Simulation summary

[WC] Li2CrO2F (P-3m1, no. 164) (remark: not the ground state): theoretical largest eigenvalue gap in the neighborhood of the Fermi level = 1.149 eV, theoretical HOMO-LUMO energy gap ΔEHL = 1.149 eV
[AK13] Al8P2As3Sb3 (Cm), Te substituting for Sb (site 1 of 3), 1 in 12: theoretical largest eigenvalue gap in the neighborhood of the Fermi level = 2.026 eV, theoretical HOMO-LUMO energy gap ΔEHL = 0.000 eV
[DD-RSH-CAM] perovskite LaInO3, Na incorporated on the In sublattice (Na(In)), site fraction 1/8: theoretical largest eigenvalue gap in the neighborhood of the Fermi level = 3.903 eV, theoretical HOMO-LUMO energy gap ΔEHL = 1.254 eV, M_tot per cell = 2 Bohr magnetons, max. atomic spin moment ms = 0.344 Bohr magnetons
[DD-r2SCANH] FrAu3Se2 (P-3m1, no. 164), Ag incorporated on the Au sublattice (Ag(Au)), site fraction 1/18: theoretical largest eigenvalue gap in the neighborhood of the Fermi level = 3.330 eV, theoretical HOMO-LUMO energy gap ΔEHL = 3.330 eV
[DFT (r2SCAN)] scheelite-type YVO4, Co incorporated on the vanadium sublattice (Co(V)), site fraction 1/4: theoretical largest eigenvalue gap in the neighborhood of the Fermi level = 0.970 eV, theoretical HOMO-LUMO energy gap ΔEHL = 0.970 eV; vs expt.: undoped YVO4 (I41/amd): band gap = 3.7 eV (host lattice of activated phosphor)
[r2SCAN+D3(BJ)-ATM] CaGa4O7 (C2/c, no. 15), Ge incorporated on the O sublattice (Ge(O)) (site 1 of 4), site fraction 1/14: theoretical largest eigenvalue gap in the neighborhood of the Fermi level = 1.657 eV, theoretical HOMO-LUMO energy gap ΔEHL = 1.306 eV
[DFT (LDA)] Li2TlGaSe4 (I-4, no. 82): theoretical largest eigenvalue gap in the neighborhood of the Fermi level = 1.255 eV, theoretical HOMO-LUMO energy gap ΔEHL = 1.255 eV
[DD-RSH-CAM] LuBiO3 (Cc, no. 9): theoretical largest eigenvalue gap in the neighborhood of the Fermi level = 4.789 eV, theoretical HOMO-LUMO energy gap ΔEHL = 4.789 eV
[DFT (LDA)] Sc2Ga2GeO8 (C2/m), neutral Ge-on-Ga antisite, 26-atom cell: theoretical largest eigenvalue gap in the neighborhood of the Fermi level = 2.402 eV, theoretical HOMO-LUMO energy gap ΔEHL = 0.000 eV
[OFR2] ilmenite-type ZnSiO3 (R-3, no. 148), Au incorporated on the Si sublattice (Au(Si)), site fraction 1/8 (remark: doubtful): theoretical largest eigenvalue gap in the neighborhood of the Fermi level = 1.148 eV
[hybrid DFT (HSE06)] Mg2SnGeN4 (Pmn21, no. 31): theoretical largest eigenvalue gap in the neighborhood of the Fermi level = 2.784 eV, theoretical HOMO-LUMO energy gap ΔEHL = 2.784 eV
[DFT-PBEsol] SnGe2Si3N8 (R-3m): theoretical largest eigenvalue gap in the neighborhood of the Fermi level = 1.804 eV, theoretical HOMO-LUMO energy gap ΔEHL = 1.804 eV
[hybrid DFT (HSE06)] In2Ga4P3As3 (P1, no. 1): theoretical largest eigenvalue gap in the neighborhood of the Fermi level = 1.002 eV, theoretical HOMO-LUMO energy gap ΔEHL = 1.002 eV
[r2SCAN+rVV10] InAl4As3Sb2 (Cm, no. 8): theoretical largest eigenvalue gap in the neighborhood of the Fermi level = 1.440 eV, theoretical HOMO-LUMO energy gap ΔEHL = 1.440 eV
[hybrid DFT (HSE06)] NaBiHf2O6 (R3, no. 146), neutral O vacancy (V(O)) (2-fold site), supercell size: 40 atoms: theoretical largest eigenvalue gap in the neighborhood of the Fermi level = 2.105 eV, theoretical HOMO-LUMO energy gap ΔEHL = 2.105 eV
[vdW-DF-cx] ZnTiF6 (Fm-3m), neutral Ti-on-Zn antisite, 32-atom cell: theoretical largest eigenvalue gap in the neighborhood of the Fermi level = 4.127 eV, theoretical HOMO-LUMO energy gap ΔEHL = 0.000 eV